DFT results

When Bi2I5Br (space group P1, no. 1) is calculated with HSE06+D3(BJ), the effective mass of electrons is 0.49 m₀.

We ran optB86b-vdW on the (001) surface of HfRhAs (hafnium rhodium arsenide) (space group Pnma, no. 62) (t_film = 11.3 Å) and found that its DOS near EF (about ±0.2 eV) is 0.395 states/eV per atom.

We ran WC on La2Rh3AuSb4 (lanthanum rhodium gold antimonide) (space group C222, no. 21) and found that its DOS near EF (about ±0.4 eV) is 0.504 states/eV per atom.

When the (10-10) surface of FrRb2Br3 (francium rubidium bromide) (space group P-3m1, no. 164) (t_film = 17.1 Å) is calculated with DFT-PBEsol, the electron affinity χ is 1.8 eV.